Calculated properties

- Nb2MoRu9 in P-3m1: HSE formation energy from the elements -0.13 eV/atom